Relaxed structures from a DFT study of an O vacancy near the interface of HfO2/SiO2 on Si(001)

They can include metastable forms and reference structures, such as a clean host or a free molecule. Learned potentials proposed many of the starting structures, and made any amorphous part.

A periodic cell (H4Hf33O129Si122), relaxed in r2SCAN:
288
Lattice="10.8885 0 0 0 10.8885 0 1.0762 -0.3654 37.9438" pbc="T T T"
O 2.843 2.728 0.13
O 8.321 8.113 0.18
Si 9.469 9.265 0.242
Si 4.021 3.855 0.254
Si 1.587 1.724 0.404
Si 2.006 7.05 0.361
Si 4.102 9.391 0.404
Si 7.491 1.803 0.534
Si 7.204 6.972 0.487
Si 9.172 3.58 0.585
Si 0.243 8.147 1.529
Si 2.826 0.052 1.603
Si 5.666 2.789 1.632
Si 8.477 0.025 1.678
Si 3.028 5.462 1.702
Si 5.632 8.197 1.727
Si 0.095 2.766 1.832
Si 8.307 5.384 1.788
Si 4.27 1.383 2.961
Si 9.784 6.795 2.986
Si 1.528 9.531 2.987
Si 7.035 9.579 3.025
Si 6.919 4.105 3.145
Si 1.556 4.16 3.052
Si 4.34 6.805 3.112
Si 9.773 1.297 3.17
Si 5.629 0.031 4.367
Si 2.924 2.742 4.361
Si 8.343 2.707 4.425
Si 0.214 5.491 4.428
Si 2.911 8.19 4.374
Si 8.402 8.171 4.353
Si 5.641 5.47 4.522
Si 0.249 10.841 4.474
Si 4.284 9.545 5.75
Si 1.601 1.375 5.773
Si 6.978 1.365 5.771
Si 4.247 4.084 5.79
Si 9.729 4.092 5.762
Si 1.567 6.847 5.773
Si 7.055 6.841 5.791
Si 9.732 9.501 5.783
Si 2.948 0.021 7.146
Si 8.359 -0.001 7.105
Si 0.211 2.731 7.121
Si 5.633 2.733 7.128
Si 2.908 5.474 7.127
Si 5.66 8.194 7.128
Si 8.39 5.453 7.152
Si 0.203 8.162 7.153
Si 4.311 1.382 8.515
Si 9.714 1.363 8.469
Si 1.558 4.117 8.485
Si 6.996 4.086 8.49
Si 4.293 6.812 8.485
Si 9.742 6.81 8.529
Si 1.568 9.531 8.491
Si 7.025 9.549 8.498
Si 11.055 -0.018 9.825
Si 8.345 2.71 9.846
Si 2.952 2.786 9.832
Si 5.691 0.028 9.864
Si 5.647 5.449 9.857
Si 11.095 5.446 9.88
Si 2.948 8.183 9.852
Si 8.365 8.179 9.874
Si 1.56 1.382 11.072
Si 9.681 4.086 11.194
Si 1.583 6.823 11.216
Si 6.987 6.818 11.223
Si 4.351 9.539 11.196
Si 7.025 1.362 11.284
Si 4.315 4.107 11.271
Si 9.705 9.539 11.265
Si 2.964 0.088 12.404
Si 11.06 2.658 12.434
Si 2.963 5.517 12.606
Si 8.338 5.462 12.578
Si 5.678 8.184 12.633
Si 11.108 8.176 12.581
Si 8.328 -0.036 12.697
Si 5.676 2.731 12.659
Si 1.529 4.042 13.715
Si 1.667 9.609 13.752
Si 4.278 1.314 13.935
Si 9.785 1.326 13.931
Si 9.733 6.816 13.937
Si 7.012 4.121 14.035
Si 4.253 6.92 14.052
Si 7.002 9.484 14.159
Si 2.624 2.519 15.072
Si 10.938 5.183 15.079
Si 0.558 0.186 15.173
Si 8.729 2.968 15.196
Si 3.278 8.775 15.228
Si 5.094 10.403 15.246
Si 5.849 5.767 15.318
Si 8.241 7.848 15.466
O 1.567 1.393 15.62
O 9.844 4.085 15.687
O 7.059 6.767 15.774
H 0.841 5.811 16.161
O 3.057 3.335 16.411
O 8.18 2.188 16.525
H 5.367 -0.051 16.646
O 11.199 10.251 16.575
O 5.109 5.414 16.727
O 2.49 8.654 16.696
O 8.912 8.102 16.955
Si 1.285 9.365 17.546
O 6.474 3.556 17.893
Si 7.858 2.723 18.018
Si 2.591 3.387 17.96
O 10.029 5.918 17.992
O 1.066 3.981 18.081
Si 5.312 4.654 18.13
Si 9.787 7.509 18.198
O 11.226 8.249 18.235
O 9.223 3.478 18.511
O 2.682 1.902 18.573
O 3.825 4.216 18.644
Si 10.501 4.501 18.649
O 1.967 10.264 18.706
O 7.444 1.513 18.983
O 5.949 5.578 19.3
Si 2.073 0.768 19.532
O 9.005 7.748 19.631
O 0.571 1.289 19.897
O 6.668 10.08 19.994
O 10.729 4.755 20.221
Si 7.533 0.555 20.267
O 9.131 0.268 20.445
Si 6.394 5.196 20.813
O 2.937 0.593 20.883
Si 10.394 1.043 21.06
O 7.839 4.54 21.085
Si 9.205 8.001 21.224
Hf 6.003 8.808 21.325
O 5.292 4.162 21.444
O 6.391 6.671 21.513
O 10.379 8.96 21.584
O 7.08 1.217 21.661
O 3.261 5.765 21.667
Hf 9.727 4.476 21.832
O 10.038 2.428 21.906
O 4.151 8.238 21.892
O 9.331 6.591 22.081
O 7.867 8.582 22.058
O 2.858 3.149 22.176
Si 3.896 4.373 22.197
O 1.554 7.697 22.163
O 11.045 0.287 22.341
Si 3.019 7.189 22.379
O 5.393 10.286 22.588
Hf 3.157 1.04 22.797
O 11.303 4.825 23.15
Hf 0.698 9.239 23.13
Hf 7.594 6.652 23.336
O 2.588 9.961 23.294
Hf 6.581 0.854 23.549
O 4.909 1.966 23.599
O 1.595 1.817 23.739
O 6.48 5.025 23.816
O 3.845 4.611 23.853
Hf 10.438 1.541 23.96
O 8.413 1.985 24.01
O 8.869 4.875 23.953
O 5.887 7.628 24.04
O 3.353 7.211 24.056
Hf 4.443 9.201 24.136
Hf 1.854 3.831 24.174
Hf 10.44 6.04 24.738
O 11.475 7.833 24.67
O 10.639 10.601 24.736
O 8.74 7.463 24.795
O 6.222 10.153 24.907
Hf 7.51 3.613 25.007
Hf 5.049 5.93 24.982
O 3.719 0.341 25.064
O 11 3.08 25.253
O 1.387 5.482 25.477
O 6.588 1.675 25.557
Hf 4.551 2.202 25.744
O 2.721 3.013 25.905
O 5.599 4.02 25.912
Hf 2.166 7.315 26.021
O 3.723 8.771 26.039
O 6.705 6.287 26.327
O 3.772 6.007 26.518
O 8.604 9.772 26.541
O 9.798 6.003 26.611
Hf 6.815 -0.231 26.773
Hf 8.308 7.594 26.791
Hf 10.526 10.419 26.791
O 1.458 0.775 26.854
O 8.001 3.762 26.899
O 1.287 9.113 26.88
Hf 3.025 10.474 26.91
O 9.923 1.452 27.025
Hf 0.931 2.717 27.144
O 4.699 0.875 27.358
O 6.491 8.827 27.572
Hf 6.522 4.918 27.878
O 9.983 7.938 28.033
O 1.978 6.902 28.093
O 7.259 1.153 28.202
O 10.387 3.916 28.183
O 2.221 3.8 28.324
Hf 8.881 2.492 28.381
O 4.915 3.661 28.407
Hf 3.396 5.456 28.493
O 8.032 6.169 28.553
Hf 9.964 5.847 28.751
O 5.228 6.385 28.857
O 2.776 9.73 28.878
O 10.621 10.327 28.871
Hf 0.842 8.511 28.986
Hf 5.606 1.91 29.242
O 0.884 1.882 29.332
O 7.312 3.492 29.401
Hf 5.761 8.327 29.393
O 5.424 10.512 29.688
O 3.714 1.521 29.874
O 11.092 6.916 30.109
Hf 2.331 2.938 30.181
O 9.261 1.869 30.267
O 3.01 4.991 30.414
O 7.371 8.185 30.374
Hf 3.622 10.385 30.523
Hf 10.867 0.483 30.585
O 9.62 4.611 30.749
O 4.397 8.483 30.886
O 0.899 9.345 30.896
O 5.76 2.658 31.226
Hf 7.899 3.278 31.396
O 1.893 0.862 31.569
O 1.173 3.648 31.744
Si 7.71 8.409 31.939
Si 10.649 4.456 31.982
O 7.122 4.993 32.074
Hf 11.163 7.832 32.135
O 2.424 7.205 32.243
O 9.171 7.84 32.196
O 9.861 0.112 32.28
O 7.456 9.96 32.283
Si 4.582 2.904 32.419
Hf 2.621 5.179 32.459
O 7.764 1.719 32.578
O 11.288 5.788 32.615
O 3.28 9.926 32.697
O 4.109 1.354 32.83
O 6.5 7.619 32.78
Si 8.377 0.269 32.9
O 4.732 5.974 32.906
Si 2.708 0.544 32.971
Hf 4.056 7.994 32.957
O 9.801 3.56 33.07
Si 6.384 5.962 33.1
O 5.345 3.436 33.818
O 11.204 8.702 33.916
O 1.868 0.782 34.296
O 2.478 5.182 34.416
O 8.219 0.095 34.521
O 7.166 5.851 34.523
Si 9.976 3.438 34.734
O 3.41 7.617 34.802
O 11.49 2.886 35.102
O 8.762 2.527 35.244
O 9.254 7.468 35.235
O 3.447 2.54 35.329
Si 5.067 2.845 35.319
O 9.626 4.92 35.263
Si 10.759 8.124 35.348
O 6.161 1.621 35.443
Si 1.93 1.942 35.445
Si 2.446 6.442 35.429
Si 7.763 1.274 35.528
Si 8.477 6.064 35.473
O 11.819 6.954 35.702
O 5.401 3.817 36.596
O 10.82 9.206 36.589
O 1.85 1.235 36.902
O 2.868 5.89 36.899
O 8.087 0.809 37.034
O 7.863 5.99 36.974
H 5.827 9.6 37.137
H 10.735 3.659 37.208
O 4.096 7.891 37.868

A periodic cell (H4Hf33O129Si122, charge +2), relaxed in r2SCAN:
288
Lattice="10.8885 0 0 0 10.8885 0 1.0762 -0.3654 37.9438" pbc="T T T"
O 2.84 2.74 0.181
Si 4.021 3.862 0.228
O 8.326 8.121 0.228
Si 9.473 9.268 0.215
Si 2.014 7.046 0.324
Si 1.584 1.728 0.385
Si 4.113 9.398 0.379
Si 7.497 1.808 0.499
Si 7.209 6.97 0.465
Si 9.184 3.59 0.559
Si 0.253 8.146 1.532
Si 2.834 0.055 1.601
Si 5.673 2.792 1.634
Si 8.479 0.033 1.676
Si 3.029 5.465 1.707
Si 5.636 8.201 1.724
Si 0.09 2.77 1.834
Si 8.317 5.381 1.788
Si 4.275 1.387 2.947
Si 1.559 4.159 3.037
Si 9.791 6.796 2.97
Si 1.533 9.536 2.974
Si 7.041 9.58 3.009
Si 6.923 4.108 3.137
Si 4.341 6.812 3.1
Si 9.771 1.301 3.164
Si 5.636 0.035 4.369
Si 2.929 2.742 4.368
Si 8.345 2.712 4.437
Si 0.214 5.489 4.432
Si 2.913 8.196 4.382
Si 8.406 8.171 4.357
Si 5.64 5.472 4.522
Si 0.25 10.841 4.475
Si 4.29 9.551 5.743
Si 1.6 1.374 5.767
Si 6.981 1.365 5.77
Si 4.251 4.085 5.786
Si 9.733 4.095 5.761
Si 1.569 6.845 5.766
Si 7.056 6.84 5.783
Si 9.736 9.501 5.778
Si 8.362 -0.003 7.116
Si 0.213 2.73 7.133
Si 5.635 2.733 7.139
Si 2.91 5.472 7.138
Si 5.662 8.195 7.136
Si 2.95 0.021 7.155
Si 8.389 5.454 7.161
Si 0.205 8.161 7.161
Si 4.311 1.381 8.516
Si 9.715 1.362 8.471
Si 1.561 4.115 8.488
Si 6.999 4.086 8.492
Si 4.297 6.812 8.485
Si 9.741 6.811 8.529
Si 1.571 9.53 8.489
Si 7.026 9.546 8.499
Si 11.056 -0.021 9.838
Si 2.953 2.784 9.849
Si 5.691 0.026 9.877
Si 8.346 2.707 9.864
Si 5.648 5.448 9.873
Si 11.096 5.445 9.892
Si 2.951 8.182 9.864
Si 8.366 8.175 9.889
Si 1.563 1.376 11.078
Si 9.684 4.087 11.199
Si 1.585 6.822 11.218
Si 6.989 6.815 11.231
Si 4.356 9.532 11.2
Si 7.024 1.358 11.292
Si 4.317 4.104 11.279
Si 9.705 9.536 11.27
Si 2.966 0.084 12.428
Si 11.062 2.655 12.456
Si 2.962 5.517 12.62
Si 8.339 5.456 12.605
Si 11.108 8.17 12.596
Si 8.326 -0.042 12.713
Si 5.677 2.729 12.679
Si 5.681 8.183 12.655
Si 1.527 4.047 13.721
Si 1.669 9.598 13.757
Si 4.281 1.31 13.95
Si 9.786 1.317 13.934
Si 9.736 6.812 13.947
Si 7.011 4.114 14.049
Si 4.246 6.923 14.056
Si 7.001 9.483 14.173
Si 2.62 2.526 15.096
Si 10.945 5.183 15.11
Si 0.556 0.175 15.198
Si 8.729 2.952 15.228
Si 5.84 5.765 15.347
Si 3.275 8.775 15.258
Si 5.1 10.409 15.274
Si 8.249 7.844 15.494
O 1.561 1.391 15.603
O 9.849 4.074 15.672
O 7.061 6.763 15.754
H 0.855 5.811 16.181
O 3.046 3.345 16.418
O 8.184 2.164 16.536
O 11.203 10.232 16.578
H 5.387 -0.044 16.669
O 5.087 5.432 16.739
O 2.484 8.644 16.704
O 8.918 8.098 16.962
Si 1.283 9.354 17.578
O 6.478 3.572 17.829
Si 7.846 2.723 18.034
Si 2.583 3.384 17.983
O 10.025 5.907 17.972
O 1.06 3.981 18.075
Si 5.313 4.653 18.143
Si 9.784 7.492 18.222
O 11.225 8.231 18.237
O 9.22 3.474 18.496
O 2.675 1.889 18.556
O 3.827 4.207 18.646
Si 10.495 4.499 18.666
O 1.971 10.264 18.708
O 7.395 1.533 18.994
O 5.963 5.568 19.297
Si 2.075 0.769 19.549
O 8.993 7.734 19.631
O 0.573 1.29 19.893
O 6.661 10.079 19.986
O 10.724 4.766 20.223
Si 7.523 0.553 20.27
O 9.128 0.285 20.399
Si 6.4 5.198 20.823
O 2.948 0.593 20.883
Si 10.383 1.047 21.052
O 7.843 4.534 21.071
Si 9.202 8.004 21.23
Hf 5.999 8.817 21.336
O 5.293 4.164 21.438
O 6.399 6.678 21.505
O 10.388 8.96 21.549
O 7.089 1.206 21.668
O 3.261 5.763 21.658
Hf 9.721 4.477 21.848
O 10.03 2.433 21.891
O 4.147 8.237 21.87
O 9.327 6.595 22.081
O 7.87 8.594 22.06
O 2.863 3.146 22.17
Si 3.896 4.373 22.195
O 1.551 7.696 22.151
O 11.019 0.283 22.333
Si 3.017 7.189 22.368
O 5.379 10.297 22.589
Hf 3.164 1.041 22.808
O 11.305 4.829 23.143
Hf 0.694 9.236 23.117
Hf 7.592 6.663 23.342
O 2.58 9.961 23.287
Hf 6.579 0.854 23.559
O 4.912 1.975 23.603
O 1.588 1.815 23.727
O 3.843 4.614 23.849
O 6.48 5.032 23.808
O 8.868 4.876 23.943
Hf 10.432 1.538 23.956
O 8.409 1.99 24.006
O 3.352 7.215 24.046
O 5.883 7.637 24.027
Hf 4.434 9.204 24.136
Hf 1.852 3.831 24.168
Hf 10.44 6.04 24.736
O 11.474 7.832 24.658
O 10.637 10.6 24.729
O 8.743 7.467 24.794
O 6.216 10.153 24.907
Hf 7.507 3.616 25.002
Hf 5.045 5.935 24.973
O 3.713 0.346 25.053
O 10.996 3.084 25.244
O 1.386 5.482 25.473
O 6.588 1.676 25.561
Hf 4.55 2.21 25.746
O 2.716 3.014 25.897
O 5.597 4.025 25.905
Hf 2.162 7.317 26.012
O 3.718 8.773 26.035
O 6.703 6.289 26.318
O 3.77 6.011 26.511
O 8.6 9.773 26.536
O 9.794 6 26.608
Hf 6.811 -0.235 26.773
Hf 8.303 7.596 26.788
Hf 10.521 10.422 26.781
O 1.452 0.779 26.851
O 7.996 3.761 26.896
O 1.279 9.114 26.871
Hf 3.019 10.479 26.901
O 9.917 1.455 27.015
Hf 0.923 2.72 27.131
O 4.69 0.876 27.356
O 6.494 8.819 27.568
Hf 6.516 4.919 27.869
O 9.978 7.935 28.03
O 1.966 6.898 28.086
O 7.254 1.149 28.203
O 10.381 3.913 28.183
O 2.215 3.798 28.319
Hf 8.874 2.49 28.372
O 4.908 3.654 28.396
Hf 3.388 5.457 28.477
O 8.027 6.166 28.549
Hf 9.958 5.847 28.74
O 5.22 6.382 28.853
O 2.769 9.724 28.865
O 10.616 10.326 28.865
Hf 0.838 8.511 28.973
Hf 5.6 1.909 29.228
O 0.876 1.88 29.333
O 7.302 3.489 29.395
Hf 5.762 8.32 29.385
O 5.413 10.497 29.674
O 3.713 1.516 29.883
O 11.083 6.919 30.111
Hf 2.326 2.934 30.168
O 9.248 1.865 30.266
O 3.007 4.992 30.407
O 7.372 8.184 30.374
Hf 3.613 10.376 30.506
Hf 10.861 0.483 30.574
O 9.613 4.602 30.757
O 4.394 8.475 30.885
O 0.905 9.346 30.888
O 5.761 2.649 31.227
Hf 7.893 3.273 31.381
O 1.889 0.862 31.571
O 1.177 3.649 31.741
Si 7.708 8.417 31.935
Si 10.652 4.454 31.978
O 7.126 4.99 32.077
Hf 11.158 7.827 32.105
O 2.422 7.207 32.244
O 9.168 7.852 32.212
O 9.863 0.108 32.28
O 7.448 9.968 32.282
Si 4.579 2.912 32.406
Hf 2.622 5.18 32.435
O 7.772 1.731 32.602
O 11.286 5.788 32.615
O 3.291 9.933 32.699
O 6.5 7.623 32.781
Si 8.38 0.272 32.889
O 4.098 1.377 32.859
O 4.732 5.976 32.905
Hf 4.059 7.998 32.936
Si 2.709 0.546 32.963
O 9.817 3.556 33.081
Si 6.383 5.967 33.087
O 5.346 3.445 33.815
O 11.223 8.69 33.91
O 1.872 0.781 34.3
O 2.471 5.171 34.41
O 8.226 0.09 34.52
O 7.166 5.855 34.522
Si 9.984 3.437 34.729
O 3.417 7.618 34.806
O 11.493 2.888 35.13
O 8.779 2.527 35.275
Si 5.07 2.843 35.296
O 9.63 4.914 35.282
O 9.263 7.466 35.257
Si 10.774 8.113 35.327
Si 1.933 1.944 35.431
O 3.453 2.538 35.366
Si 2.452 6.439 35.4
Si 7.768 1.275 35.506
O 6.167 1.628 35.456
Si 8.482 6.061 35.451
O 11.833 6.958 35.736
O 5.402 3.817 36.593
O 10.82 9.206 36.581
O 1.849 1.236 36.905
O 2.883 5.879 36.885
O 8.077 0.8 37.03
O 7.868 5.991 36.969
H 5.835 9.607 37.116
H 10.777 3.697 37.207
O 4.102 7.896 37.882

A periodic cell (H4Hf33O129Si122, charge +1, net moment 1 μB), relaxed in r2SCAN:
288
Lattice="10.8885 0 0 0 10.8885 0 1.0762 -0.3654 37.9438" pbc="T T T"
O 2.882 2.747 0.09
O 8.322 8.113 0.157
Si 9.464 9.27 0.248
Si 4.046 3.885 0.289
Si 1.622 1.75 0.397
Si 2.014 7.067 0.368
Si 4.116 9.396 0.4
Si 7.212 6.97 0.487
Si 7.516 1.812 0.6
Si 9.19 3.586 0.593
Si 0.25 8.162 1.531
Si 2.845 0.065 1.596
Si 8.497 0.021 1.71
Si 5.68 2.805 1.661
Si 3.034 5.483 1.718
Si 5.644 8.202 1.725
Si 0.122 2.776 1.828
Si 8.325 5.395 1.79
Si 4.278 1.391 2.971
Si 9.798 6.808 2.99
Si 1.542 9.548 2.984
Si 7.042 9.578 3.037
Si 1.569 4.17 3.062
Si 4.356 6.819 3.122
Si 9.803 1.307 3.177
Si 6.942 4.122 3.159
Si 5.64 0.038 4.374
Si 8.366 2.716 4.429
Si 2.936 2.752 4.37
Si 0.226 5.503 4.433
Si 2.923 8.205 4.375
Si 8.414 8.177 4.362
Si 0.271 -0.037 4.483
Si 5.657 5.484 4.531
Si 1.617 1.385 5.784
Si 6.994 1.375 5.771
Si 4.262 4.094 5.794
Si 9.745 4.104 5.768
Si 1.581 6.86 5.774
Si 7.069 6.851 5.802
Si 9.746 9.512 5.785
Si 4.295 9.556 5.756
Si 8.373 0.009 7.106
Si 0.224 2.741 7.127
Si 5.648 2.742 7.129
Si 2.921 5.486 7.128
Si 5.671 8.206 7.133
Si 2.962 0.031 7.154
Si 8.403 5.462 7.158
Si 0.216 8.173 7.155
Si 4.326 1.393 8.518
Si 9.726 1.374 8.471
Si 1.572 4.129 8.486
Si 7.008 4.095 8.492
Si 4.304 6.823 8.488
Si 9.755 6.821 8.531
Si 1.579 9.541 8.494
Si 7.038 9.561 8.499
Si 11.066 -0.008 9.826
Si 8.356 2.72 9.848
Si 2.966 2.798 9.831
Si 5.704 0.038 9.865
Si 5.658 5.459 9.858
Si 11.108 5.457 9.88
Si 2.959 8.193 9.853
Si 8.378 8.19 9.873
Si 1.572 1.394 11.07
Si 9.693 4.098 11.192
Si 1.593 6.833 11.217
Si 6.999 6.83 11.22
Si 4.362 9.549 11.195
Si 7.036 1.372 11.285
Si 4.326 4.118 11.27
Si 9.715 9.55 11.266
Si 2.976 0.1 12.401
Si 11.07 2.67 12.429
Si 2.973 5.526 12.604
Si 8.35 5.476 12.574
Si 5.689 8.195 12.63
Si 11.118 8.186 12.58
Si 8.338 -0.026 12.696
Si 5.686 2.741 12.657
Si 1.536 4.053 13.712
Si 1.678 9.62 13.747
Si 4.288 1.324 13.933
Si 9.795 1.339 13.926
Si 9.741 6.829 13.937
Si 7.023 4.134 14.027
Si 4.262 6.93 14.046
Si 7.008 9.497 14.157
Si 2.629 2.527 15.065
Si 10.946 5.195 15.077
Si 0.566 0.197 15.164
Si 8.739 2.983 15.186
Si 3.287 8.783 15.221
Si 5.1 10.413 15.245
Si 5.859 5.777 15.309
Si 8.242 7.861 15.461
O 1.576 1.401 15.622
O 9.854 4.096 15.693
O 7.064 6.777 15.777
H 0.848 5.822 16.161
O 3.06 3.349 16.404
O 8.18 2.204 16.514
H 5.373 -0.044 16.648
O 11.2 10.256 16.565
O 5.116 5.412 16.717
O 2.494 8.655 16.689
O 8.908 8.121 16.956
Si 1.285 9.366 17.528
Si 2.587 3.401 17.947
O 6.468 3.551 17.911
Si 7.859 2.728 18.006
O 10.019 5.93 17.99
O 1.062 3.994 18.076
Si 5.307 4.656 18.118
Si 9.786 7.523 18.188
O 11.227 8.256 18.232
O 9.217 3.486 18.515
O 2.669 1.916 18.564
O 3.82 4.225 18.641
Si 10.495 4.511 18.631
O 1.963 10.268 18.694
O 7.464 1.506 18.966
O 5.94 5.585 19.293
Si 2.058 0.774 19.505
O 9.011 7.762 19.632
O 11.444 1.287 19.887
O 6.661 10.085 19.989
O 10.723 4.765 20.21
Si 7.526 0.562 20.255
O 9.116 0.266 20.48
Si 6.376 5.194 20.8
O 2.922 0.6 20.862
Si 10.39 1.047 21.058
O 7.822 4.547 21.093
Si 9.195 8.008 21.223
Hf 5.988 8.801 21.296
O 5.275 4.159 21.434
O 6.364 6.667 21.511
O 7.049 1.237 21.639
O 10.352 8.974 21.621
O 3.244 5.769 21.67
Hf 9.716 4.484 21.805
O 10.038 2.434 21.908
O 4.137 8.242 21.921
O 7.841 8.575 22.047
O 9.323 6.596 22.083
O 2.829 3.157 22.161
Si 3.878 4.371 22.181
O 1.535 7.699 22.181
O 11.059 0.302 22.343
Si 3.001 7.188 22.387
O 5.396 10.273 22.575
Hf 3.124 1.047 22.762
O 11.289 4.837 23.143
Hf 0.692 9.252 23.139
Hf 7.571 6.65 23.319
O 2.585 9.974 23.291
Hf 6.565 0.854 23.516
O 4.878 1.952 23.576
O 1.589 1.832 23.749
O 3.834 4.595 23.847
O 6.453 5.025 23.804
Hf 10.432 1.554 23.952
O 8.402 1.984 23.997
O 8.853 4.888 23.953
O 5.869 7.624 24.042
O 3.336 7.199 24.068
Hf 4.431 9.193 24.118
Hf 1.837 3.845 24.161
Hf 10.436 6.067 24.703
O 11.475 7.857 24.691
O 8.733 7.484 24.766
O 10.651 10.622 24.753
O 6.201 10.156 24.896
Hf 7.497 3.62 24.969
Hf 5.019 5.932 24.973
O 3.689 0.349 25.089
O 10.994 3.091 25.255
O 6.564 1.683 25.529
O 1.373 5.493 25.469
Hf 4.529 2.213 25.697
O 2.706 3.035 25.914
O 5.592 4.031 25.908
Hf 2.155 7.312 26.047
O 3.706 8.772 26.04
O 6.699 6.312 26.292
O 3.764 6.006 26.545
O 8.597 9.805 26.515
O 9.803 6.036 26.588
Hf 6.804 -0.22 26.742
Hf 8.298 7.625 26.749
Hf 10.522 10.422 26.797
O 1.456 0.792 26.913
O 8.002 3.775 26.864
O 1.285 9.132 26.905
Hf 3.019 10.48 26.908
O 9.932 1.467 27.017
Hf 0.937 2.736 27.131
O 4.697 0.899 27.347
O 6.499 8.83 27.543
Hf 6.506 4.959 27.83
O 9.99 7.994 27.996
O 1.935 6.884 28.123
O 7.251 1.192 28.164
O 10.384 3.939 28.184
Hf 8.873 2.526 28.312
O 4.915 3.673 28.388
O 2.211 3.774 28.371
Hf 3.372 5.432 28.527
O 8.035 6.217 28.504
Hf 9.967 5.895 28.693
O 5.225 6.374 28.847
O 2.734 9.724 28.903
O 10.58 10.372 28.905
Hf 11.703 8.548 29.009
Hf 5.561 1.91 29.132
O 11.708 1.88 29.441
O 7.349 3.617 29.353
Hf 5.775 8.306 29.361
O 5.432 10.475 29.64
O 3.73 1.494 29.855
O 11.042 6.956 30.117
Hf 2.347 2.904 30.249
O 9.143 1.9 30.268
O 7.377 8.182 30.368
O 3.075 4.932 30.473
Hf 3.648 10.357 30.505
Hf 10.83 0.506 30.624
O 9.58 4.654 30.745
O 4.403 8.446 30.852
O 11.684 9.405 30.949
O 5.836 2.636 31.127
Hf 7.957 3.352 31.248
O 2.011 0.884 31.61
O 1.097 3.66 31.738
Si 7.666 8.379 31.939
Si 10.59 4.462 31.992
O 7.102 4.943 32.076
O 2.378 7.184 32.208
Hf 11.135 7.837 32.157
O 9.14 7.878 32.23
O 9.653 0.357 32.324
O 7.349 9.93 32.304
Hf 2.519 5.15 32.486
O 7.269 1.65 32.72
Si 5.638 2.173 32.673
O 11.214 5.784 32.652
O 3.303 9.871 32.679
O 4.401 1.144 32.809
O 6.462 7.566 32.755
O 4.709 5.896 32.939
Hf 4.038 7.922 32.926
Si 8.2 0.24 32.973
Si 2.86 0.52 32.971
O 9.714 3.513 33.027
Si 6.352 5.914 33.105
O 5.486 3.299 33.839
O 11.17 8.724 33.922
O 2.044 0.802 34.294
O 2.441 5.174 34.437
O 7.159 5.817 34.513
O 8.088 0.049 34.575
Si 9.948 3.388 34.709
O 3.392 7.604 34.773
O 11.476 2.836 35.024
O 8.733 2.458 35.194
O 9.602 4.869 35.232
O 9.249 7.435 35.217
O 3.468 2.63 35.305
Si 1.966 1.977 35.427
Si 5.083 2.86 35.398
Si 2.433 6.444 35.44
Si 10.738 8.128 35.358
O 6.128 1.584 35.544
Si 8.472 6.035 35.47
Si 7.737 1.24 35.62
O 11.808 6.965 35.697
O 5.446 3.865 36.617
O 10.795 9.218 36.584
O 1.885 1.282 36.881
O 2.866 5.903 36.903
O 7.875 5.968 36.971
O 8.123 0.795 37.094
H 5.84 9.598 37.128
H 10.712 3.622 37.184
O 4.106 7.9 37.856
